optB86b-vdW run on Ni3CuIn2 (P-6m2) finished: mean density of states in a window of roughly ±0.2 eV centred on EF = 0.484 states/eV per atom
SevenNet-0 (machine-learned potential) run on TaCuNiAl (P4mm) (remark: doubtful: it relaxed to a cell whose proportions differ from the given one's by over 8%) finished: lowest optical phonon frequency at Γ (imaginary shown as negative) = 117.1 cm⁻¹